{"formula": "LaN4NbSr2", "sg": "#31", "case": "neutral N vacancy (VN) (site 1 of 3), 32 atoms/cell", "xc": "DFT-PBEsol", "net spin magnetic moment per cell [μB]": 1}